{"compound": "(-111) facet of monoclinic HfO2 bearing 2.3 terminal and 2.3 bridging hydroxyl (OH) groups per square nanometer", "system": "reaction Ru(tmm)(CO)3 → Ru(tmm)(CO)2* + CO (Ru(tmm)(CO)3 = tricarbonyl(trimethylenemethane)ruthenium), in-plane cell area 1.31 nm², pressure of the gas 10 Pa", "method": "transition-state theory on HSE06-D3(BJ)//r2SCAN+rVV10", "remark": "r2SCAN+rVV10 missed its lab check on sticking probabilities", "common logarithm of the net per-site reaction rate in s⁻¹ at 150 °C, competition from other reactions ignored": -8.9, "common logarithm of the net per-site reaction rate in s⁻¹ at 250 °C, competition from other reactions ignored": -7.4, "common logarithm of the net per-site reaction rate in s⁻¹ at 350 °C, competition from other reactions ignored": -6.3, "common logarithm of the net per-site reaction rate in s⁻¹ at 450 °C, competition from other reactions ignored": -5.5}